{"compound": "bare bixbyite In2O3(111)", "system": "surface In atom (bonded to 5 O, and to O of the adsorbate; 0.9 Å below the adsorbate-free surface's top heavy atom) beside intact adsorbed MeOH, coverage 0.56 per nm²", "method": "HSE06 ΔSCF on r2SCAN+rVV10 geometries", "core-level In 3d5/2 binding-energy shift (relative to the substrate's own line) [eV]": -0.11}